Calculated properties

Q: What does RPBE//r2SCAN+rVV10 give for the reaction O-H* + O-AlCl2* → (O)2AlCl* + HCl (later ligand exchange; following O-H* + AlCl3 → O-AlCl2* + HCl; the grafted Al is bonded to one O and one OH of the surface) on hydroxylated hexagonal La₂O₃(0001) at a coverage of 10.0 OH per nm² (1.20 nm² cell) (remark: r2SCAN+rVV10 missed its lab check on barriers; the initial surface has a lower form; the products lie above the transition state; the saddle covers only part of the step)?
A: The activation barrier is 0.31 eV.